Crystal; Symmetry; System; expt.; Method; Remark; Result
Ru3Si; P4/mmm, no. 123; (110) surface; -; r²SCAN; -; surface energy 2.5 J m-2
MgInAlTe4; I-4, no. 82; -; -; DD-r²SCANH with spin-orbit coupling; -; theoretical bandgap energy 2.3 eV
Heusler Co2FeSn; Fm-3m, no. 225; (311) surface; -; r²SCAN; -; surface energy 1.9 J m-2
Er2CoRu3Ge4; P-4m2, no. 115; -; -; r²SCAN; -; "density ρ 9.70 g/cm³; energy relative to competing phases 17 meV per atom; DOS at the Fermi level 0.48 per eV per atom"
Ta2O5; Pnma, no. 62; -; Ta2O5 (phase not stated): band gap 4.2 eV (300 K); HSE06; -; theoretical bandgap energy 4.6 eV
LuZnFeO4; R3m, no. 160; -; -; HSE06; -; magnetization M 0.0 μ_B/atom
AgAlS2; P3m1; -; -; r²SCAN; the crystal is unstable; energy to release solid elemental sulfur 0.49 eV per S atom